Simulation summary

| compound | system | theory | remark | result |
|---|---|---|---|---|
| reaction Ru(MeCp)* + O* → Ru* + cyclo[C(CH3)(O)CHCHCHCH]* on Ru(0001) | - | r²SCAN+rVV10//rev-vdW-DF2 | this method puts whole depositions too far uphill | reaction energy (each species adsorbed separately) 1.56 eV |
| the reaction cyclo[CCHCH(O)CHCH]* → cyclo[CCCH(O)CHCH]* + H* on Mo(321) | - | RPBE//rev-vdW-DF2 | not checked against measurements | reaction energy (each species adsorbed separately) -0.97 eV |
| breakdown of CH3CC already adsorbed on rhodium (111) into CH3C* and adsorbed C | - | r²SCAN+rVV10//rev-vdW-DF2 | not checked against measurements; the slab's lower magnetic state isn't used | reaction energy (each species adsorbed separately) -0.70 eV |
| elementary step Nb(CH3)3Cl* + * → Nb(CH3)3* + Cl* on NbSi2(10-12) with Si termination | - | RPBE//rev-vdW-DF2 | this method puts whole depositions too far uphill; the surface itself rearranges | reaction energy (each species adsorbed separately) -0.54 eV |
| the reaction Mo(N(CH3)2)* → Mo* + N(CH3)2* on Si-terminated tetragonal MoSi2(112) | - | r²SCAN+rVV10//rev-vdW-DF2 | this method puts whole depositions too far uphill | reaction energy (each species adsorbed separately) 0.36 eV |
| the reaction acac* + N2H4* → Hacac* + NH2NH* on Ni(111) | Hacac: acetylacetone (enol), acac: acetylacetonate | r²SCAN+rVV10//rev-vdW-DF2 | not checked against measurements | reaction energy (each species adsorbed separately) 0.07 eV |
| the reaction CH3CH2C* → CH3CHC* + H* on Si-terminated Mo3Si(110) | - | RPBE//rev-vdW-DF2 | not checked against measurements | reaction energy (each species adsorbed separately) 0.40 eV |
| dissociation of adsorbed Ti(C2H4)(CH3)Cl2 into adsorbed Ti(CH3)Cl2 and C2H4 on the Al-terminated Al3Ti(110) surface | - | RPBE//rev-vdW-DF2 | this method puts whole depositions too far uphill | reaction energy (each species adsorbed separately) 0.39 eV |
| elementary step SiCl3F* → SiCl2F* + Cl* on the Si-terminated (011) surface of PtSi (axes b < a < c) | - | rev-vdW-DF2 | not checked against measurements | reaction energy (each species adsorbed separately) -1.38 eV |
| amorphous Al2O3 with 7.2 OH per nm² | reaction [C6H6N]* + MoCl5 → Cl* + [C6H6N]MoCl4 at a full inhibitor layer of aniline (bound by aniline + OH* → C6H6N* + H2O; 4.5 per nm²), less one molecule per cell,, 1.11 nm² cell | rev-vdW-DF2//r²SCAN+rVV10 | not checked against measurements; one patch of a glass that a learned potential made; the slab has a lower form | reaction energy (from the separated reactants to the separated products) -0.58 eV |
| AlHI(a) → AlI(a) + H(a) on Al3Sc(111)-Al/Sc | - | RPBE//rev-vdW-DF2 | this method puts whole depositions too far uphill | reaction energy (each species adsorbed separately) -0.24 eV |
| H-covered AlN(000-1) surface | reaction H* + H* → H2(g) (recombinative desorption) at two neighbouring top atoms (N-H and N-H), 3/4 ML H, 1.00 nm² supercell | rev-vdW-DF2//r²SCAN+rVV10 | not checked against measurements | reaction energy (to the separated products) 4.73 eV |
| amorphous TiO2 film surface with an areal OH density of 4.1/nm² | reaction MoCl5 → MoCl4* + Cl* at a full inhibitor layer of trimethoxy(propyl)silane (bound by Si(nPr)(OMe)3 + H* → SiC5H13O2* + CH4O; 2.0 per nm²), 1.46 nm² supercell | r²SCAN+rVV10 | not checked against measurements; one patch of a glass that a learned potential made | reaction energy (from the separated reactants to the adsorbed products) -1.45 eV |
| the reaction Ta(N(CH3)2)4(NH)* → Ta(HN(CH3)2)(N(CH3)2)3N* on N-terminated ε-TaN(10-11) | - | optB88-vdW//rev-vdW-DF2 | this method puts whole depositions too far uphill | reaction energy (each species adsorbed separately) -0.33 eV |
| amorphous SiO2 film surface with an areal OH density of 4.1/nm² | reaction [CH3O3S]* + Ru(tmm)(CO)3 → [CH3O3S]Ru(tmm)(CO)2* + CO (Ru(tmm)(CO)3 = tricarbonyl(trimethylenemethane)ruthenium) at a full inhibitor layer of methanesulfonic acid (bound by MeSO3H + OH* → CH3SO3* + H2O; 3.4 per nm²), 1.45 nm² supercell | rev-vdW-DF2//r²SCAN+rVV10 | not checked against measurements; one patch of a glass that a learned potential made; the slab has a lower form | reaction energy (from the separated reactants to the adsorbed products) 1.44 eV; reaction energy (from the separated reactants to the separated products) 1.60 eV |
| dissociation of COH* into OH* and C* on Mo/N-terminated β-Mo2N(001) | - | rev-vdW-DF2 | not checked against measurements | reaction energy (each species adsorbed separately) -1.42 eV |
| the reaction Ti(N(CH3)2)Cl2* → TiCl2* + N(CH3)2* on Al-terminated γ-TiAl(110) | - | RPBE//rev-vdW-DF2 | this method puts whole depositions too far uphill; may include the slab's own magnetism | reaction energy (each species adsorbed separately) 0.21 eV |
| TiN (100), bare | reaction RuCp2 → C10H9Ru* + H* (by C-H scission, on the surface's metal atoms; RuCp2 = bis(cyclopentadienyl)ruthenium) at a full inhibitor layer of acetic acid (bound by AcOH → C2H3O2* + ½ H2; 5.6 per nm²), less one molecule per cell,, 1.78 nm² supercell | r²SCAN+rVV10 | not checked against measurements; other bonds change too | reaction energy (from the separated reactants to the adsorbed products) 0.51 eV |
| aminated (001) facet of monoclinic HfO2 with bridge sites occupied by NH2 at 3.8 groups/nm² and OH at 3.8 groups/nm² | reaction O-H* + SiMe3(NMe2) → O-SiMe3* + HNMe2 (SiMe3(NMe2) = (dimethylamino)trimethylsilane), 1.06 nm² supercell | HSE06-D3(BJ)//r²SCAN+rVV10 | not checked against measurements; the slab has a lower form | reaction energy (from the separated reactants to the adsorbed products) -0.33 eV; reaction energy (from the separated reactants to the separated products) 0.07 eV; desorption energy of the gaseous product 0.41 eV |
| surface reaction IrCl(CO)3(ads) + AlI2(ads) → Ir(CO)3(ads) + AlClI2(ads) on Al/Ir-terminated IrAl(110) | - | rev-vdW-DF2 | this method puts whole depositions too far uphill | reaction energy (each species adsorbed separately) -1.37 eV |
| W(110) with 8.0 F per nm² on its terrace | etch step *WO2 + *F → WO2F(g) (the W is an adatom, and takes F from the terrace), 1.13 nm² cell | RPBE//r²SCAN+rVV10 | not checked against measurements | reaction energy (to the adsorbed products, before desorption) -0.07 eV; reaction energy (to the adsorbed product in its lowest form found) -0.56 eV |
| splitting of surface-bound CHCHC into surface-bound CCHC and one hydrogen adatom on the silicon/titanium-terminated (131) face of C54 TiSi2 (a-axis shortest, c-axis longest) | - | rev-vdW-DF2 | not checked against measurements | reaction energy (each species adsorbed separately) 0.26 eV |
| the reaction CH3CO* → CH3C* + O* on Co(0001) | - | rev-vdW-DF2 | not checked against measurements | reaction energy (each species adsorbed separately) -0.76 eV |
| GaN(0001) with co-adsorbed H on surrounding sites | reaction CH3* + H* → CH4(g) (recombinative desorption) at two neighbouring top atoms (Sc-CH3 and Ga-H), 3/4 ML H, 1.05 nm² supercell | rev-vdW-DF2//r²SCAN+rVV10 | not checked against measurements | reaction energy (to the separated products) 0.57 eV |
| hydroxylated m-ZrO2(-111) surface (4.5 bridging OH/nm²) | reaction O-H* + Hf(OtBu)4 → O-Hf(OtBu)3* + tBuOH (Hf(OtBu)4 = tetrakis(tert-butoxo)hafnium), 1.33 nm² supercell | rev-vdW-DF2//r²SCAN+rVV10 | not checked against measurements | reaction energy (from the separated reactants to the adsorbed products) -1.62 eV; reaction energy (from the separated reactants to the separated products) -1.16 eV; reaction energy (from the separated reactants to the separated products, with the surface annealed) -1.36 eV; desorption energy of the gaseous product 0.46 eV |
| β-Si3N4(0001) with 6.0 × 10^14 cm⁻² NH2 and 6.0 × 10^14 cm⁻² NH | etch step (*N)SiF3 + PF5(g) → *N(PF4) + SiF4(g) (PF5 breaking the last Si-N back bond; once the site has reacted with 2 HF; the site also has a dative bond), 1.50 nm² surface cell | RPBE//r²SCAN+rVV10 | not checked against measurements; other bonds change too; the reference surface relaxed to a lower form | reaction energy (from the separated reactants to the separated products) 0.14 eV |
| reaction iPr-amd* → CH3CH(CH2)NC(CH3)NCH(CH3)CH3* + H* on Co/Si-terminated CoSi(100) | iPr-amd: N,N'-diisopropylacetamidinate | r²SCAN+rVV10//rev-vdW-DF2 | not checked against measurements; the slab's lower magnetic state isn't used | reaction energy (each species adsorbed separately) -0.01 eV |
| dissociation of Rh(CH3CH(CH2)CH3)F2* into RhF2* and CH3CH(CH2)CH3* on Al/Rh-terminated RhAl(110) | - | r²SCAN+rVV10//rev-vdW-DF2 | this method puts whole depositions too far uphill | reaction energy (each species adsorbed separately) 0.45 eV |
| elementary step TaI5* + SiCl3* → TaI4* + SiCl3I* on Si-terminated TaSi2(10-12) | - | optB88-vdW//rev-vdW-DF2 | this method puts whole depositions too far uphill | reaction energy (each species adsorbed separately) 0.07 eV |
| strained Si(001)-2x1:H (−3.0% in-plane, negative for compression) | reaction BH3(g) + H* → BH2* + H2(g) (exchange with a surface group; the two bonds swap partners) at a surface Si atom, 2.22 nm² surface cell | ωB97M-V//r²SCAN+rVV10 | not checked against measurements; other bonds change too | reaction energy (from the separated reactants to the separated products) 0.10 eV |
| the reaction CH2NCH* → CH2* + HCN* on Hf/N-terminated HfN(100) | - | r²SCAN+rVV10//rev-vdW-DF2 | not checked against measurements; the program warned about an electronic state | reaction energy (each species adsorbed separately) -0.41 eV |
| the reaction CH2NC* → CH2* + CN* on Si-terminated MnP-type RhSi(011) (axes b < a < c) | - | RPBE//rev-vdW-DF2 | not checked against measurements | reaction energy (each species adsorbed separately) -0.08 eV |